Calculated properties

A surface O atom (bonded to 3 Hf, and to Ti of the adsorbate; 1.2 Å below the adsorbate-free surface's top heavy atom) beside the adsorbed product of the step O-H* + TiCl4 → O-TiCl3* + HCl on hydroxyl-covered monoclinic HfO₂(1̄11) with OH densities of 2.3 nm⁻² (terminal) and 2.3 nm⁻² (bridging) (coverage 0.76 per nm²) was studied in PBEsol ΔSCF on r2SCAN+rVV10 geometries (remark: its lab check passed, but had no case like this; the product may have lower forms), where its oxygen 1s ionisation energy referred to the adsorbate-free surface's vacuum level after calibration against a single measured line equals 535.42 eV and its O 1s CLS relative to the substrate component equals 0.07 eV. Within HSE06 + Boltzmann transport with a constant mean free path, cubic Laves phase Ni₂Zr (r2SCAN structure) (remark: the same calculation in r2SCAN missed its lab check; the lattice has imaginary phonons at 295 K in one or more functionals; the mean Hall coefficient's sign depends on the scattering that is assumed) is found to have a 295 K Hall concentration (unsigned, from the mean Hall coefficient) of 7.50 ×10²² cm⁻³ and a Hall mobility at 295 K divided by the mean free path in nm of 0.625 cm²/(V s). the gas-phase ion-pair formation e⁻ + HtBu-amd → CH3C(NH)NC(CH3)3⁻ + tBu⁺ + e⁻ (parent molecule: N,N'-di-tert-butylacetamidine) was studied in ωB97M-V//ωB97X-D3(BJ) (remark: not checked against measurements), where its thermodynamic threshold (T = 0 K) equals 7.84 eV. An O atom (bonded to 1 In, 1 Ga and 1 Zn; 3.29 Å from the defect) at an O vacancy holding one H (charge -1; as H on metal; the missing O was bonded to 3 In and 1 Ga; nearest metals Ga at 1.6 Å, In at 1.7 Å, In at 2.3 Å, In at 2.5 Å and Ga at 3.7 Å) in amorphous In-Ga-Zn-O (In:Ga:Zn = 3:2:1) was studied in r²SCAN (remark: not checked against measurements; a learned potential made the glass; it may ionize in a larger cell; metals trap two of the electrons, and in HSE06 such forms are almost never as stable as charge +1; without the cell's charged background, about 0.2 eV higher per unit of positive charge; with the core hole its sign may differ), where its initial-state O 1s core-level binding energy shift relative to the O average in the defect-free film equals -0.25 eV and its O 1s binding energy shift without final-state effects, relative to the same atom in the absence of the defect equals -0.30 eV. the reaction CCHCH(O)CCC* → CCCCHO* + CHC* on Ru(10-11) was studied in harmonic transition-state theory on RPBE//rev-vdW-DF2, where its log10 of the forward rate constant in s⁻¹ at 200 °C equals 6.4, its log10 of the forward rate constant in s⁻¹ at 300 °C equals 7.6, its log10 of the forward rate constant in s⁻¹ at 400 °C equals 8.5 and its log10 of the reverse rate constant in s⁻¹ at 300 °C, per site at unit coverages equals -0.5. gaseous imidazole⁺ (doublet, cation of: imidazole) was studied in ωB97X-D3(BJ), where its zero-point energy equals 1.931 eV. Within HSE06 at r2SCAN's lattice, C substituting for Si neighboring Mg substituting for Si in beta-Si₃N₄ (charge 0, C1 symmetry) (remark: further local modes may be missing) is found to have a defect bond length d_C-N (shortest) of 1.313 Å. Ni at the Σ5 (210)[001] symmetric tilt grain boundary in bcc Mo (one solute atom per 0.89 nm²) was studied in r²SCAN (remark: not checked against measurements), where its free-surface segregation energy, ΔE_seg^FS, relative to substitutional solute in bulk Mo, for the lowest-energy site on either fracture surface (negative = segregation favored) equals -1.82 eV. Within LDA, monoclinic Hf₀.₅Zr₀.₅O₂, space group P21/c (clamped to the polar phase's (001) plane at -2% biaxial strain, in its own lowest orientation, one quasi-random Hf16Zr16O64 cell) (remark: not checked against measurements) is found to have a mean static relative permittivity at constant strain of 17.6, a static permittivity normal to the film at fixed strain, with its long axis along the film's normal and its twofold axis in the film's plane of 14.9, an orientationally averaged ε∞ of 5.18, a smallest principal static relative permittivity, strain-clamped of 14.7, an ε2^S (static, ε1^S ≤ ε2^S ≤ ε3^S, principal values) of 18.4 and an ε_max^S (static, largest principal value) of 19.7. Within r²SCAN, Mo at the Ru/TiN coincidence phase boundary, (0001) plane of Ru against the Ti-terminated (111) plane of TiN (one solute atom per 1.01 nm², matched at 16:13 surface cells, rotated by 13.9°, TiN strained by 0.3% and 0.3%) (remark: this method missed its lab check; an idealized interface, with no sites tried inside the TiN; the conductor would break within itself first) is found to have a Rice-Wang change in work of separation per solute atom, solute on the Ru fracture surface (negative if embrittling) of -0.30 eV and a Δ(2γ_int), solute on the Ru fracture surface of -0.05 J/m2. Within r²SCAN, Al substituting for Si neighboring an interstitial H atom in alpha-quartz SiO₂ (charge 0, atom: O with 1 H at 0.98 Å, 1 Si at 1.69 Å and 1 Al at 1.89 Å, 1.0 Å from the defect) is found to have a ground-state Bader charge of O of -1.54 e and a shift in the QTAIM atomic charge of O from its value in the defect-free crystal of 0.08 e. Within HSE06-D3(BJ)//r2SCAN+rVV10, the reaction H* + H* → H2(g) (recombinative desorption) at the two atoms of one dimer (Ge-H and Ge-H) on hydrogen-passivated germanium (001) 2×1 surface at +1.5% strain parallel to the surface (2.64 nm² cell) (remark: r2SCAN+rVV10 missed its lab check on barriers) is found to have a forward reaction barrier, Ea,fwd of 2.15 eV and a reverse activation energy from the adsorbed products of 0.83 eV. Within rev-vdW-DF2, SiBrCH₃ adsorbed on the Si-terminated HfSi(210) surface (b < c < a) (remark: this method missed its lab check; some starts fell apart, so it may be short-lived) is found to have an E_form using CH₄, SiH₄, HBr and H₂ gases as references of -1.75 eV. the Σ99 (557)[1-10] symmetric tilt grain boundary in diamond-cubic C was studied in r²SCAN (remark: a lower structure may exist), where its shortest distance between two carbon atoms equals 1.46 Å. Within r2SCAN ΔSCF on r2SCAN+rVV10 geometries, a Ru atom (in C14H17Ru; bonded to 8 C, and to 2 Al and Ru of the surface) of reacted Ru(EtCp)2 (split into C14H17Ru (on Al and Ru) and H (on Ru)) on clean RuAl(110) surface (coverage 1.00 per nm²) (remark: its lab check passed, but had no case like this; other products may be lower; less sure for a transition metal in a compound) is found to have a Ru 3d5/2 CLS relative to the substrate component of 1.35 eV, a Ru 3d5/2 CLS in the initial-state approximation, relative to the substrate peak of 1.19 eV and a final-state contribution to the Ru 3d5/2 core-level shift relative to the substrate peak of 0.16 eV. the aqueous cleavage of the Si-Si bond of Si(OSiH3)(SiH3)(OH)-SiH3 (a cluster model of silicon with oxygen) by water (3 further explicit waters, in pure water, an alternative to the lowest path found, associative path) was studied in r2SCAN-D4/SMD//B3LYP-D4 (remark: this method missed its lab check), where its ΔG‡ at 25 °C (maximum rise in G from the reactants or any prior minimum) equals 84.1 kJ mol⁻¹.